Compound & Space group & Method & m$_{h}$* (harmonic average over directions) [mₑ] \\
\hline
Mg$_{2}$TiSnO$_{6}$ & R3 & mBJ & 2.063 \\